Computed values

Compound, System, Functional, Remark, Result
α-cristobalite SiO₂(101) surface with a single-silanol density of 4.9 nm⁻², "reaction O-Si(nPr)(OMe)2* + H2O → O-Si(OH)(OMe)2* + C3H8 (co-reactant's ligand exchange; following O-H* + Si(nPr)(OMe)3 → O-Si(nPr)(OMe)2* + MeOH; the grafted Si is bonded to one O of the surface), 1.63 nm² cell", r2SCAN+rVV10, not checked against measurements, "adsorption energy before reaction (negative if bound) -0.63 eV; E(separated products) − E(separated reactants) -1.07 eV; reaction energy at the most stable site found, from separated reactants to separated products -1.15 eV; energy of the adsorbed products relative to the separated reactants, before desorption -1.40 eV; desorption energy of the volatile product 0.33 eV"
underdense amorphous InGaZnO₄ of density 5.53 g/cm³, "O atom (bonded to 1 In, 1 Ga and 2 Zn at 1.86 to 2.20 Å), defect-free, quenched sample 2", HSE06 on r2SCAN geometries, such values missed their lab check; a learned potential made the glass, ¹⁷O quadrupolar coupling constant C_Q 3.96 MHz